Q: What does r²SCAN+SOC give for Ba3Mg3Pd3ZnCd2 in Cm (remark: doubtful: it includes the strain energy of another functional's geometry)?
A: The ΔH_mix relative to BaMgPdZn (R3m) and BaMgPdCd (R3m) is 1.513 meV/atom.